Computed values

## In2PAs (R-3m)
GFN1-xTB (tight binding) results
mean atomic volume: 19.6 Å^3/atom